Q: What does r2SCAN+rVV10 give for the reaction O-H* + Mo(NMe2)4 → O-Mo(NMe2)3* + HNMe2 (Mo(NMe2)4 = tetrakis(dimethylamido)molybdenum) on amorphous HfO2 with 6.7 OH per nm² (1.19 nm² cell) (remark: this method missed its lab check on barriers; a spin crossing wasn't calculated; a structure isn't fully relaxed; its electronic state is in doubt; one patch of a glass that a learned potential made; the path was followed in a higher electronic state)?
A: The ΔE‡ (from the adsorbed state) is 0.15 eV.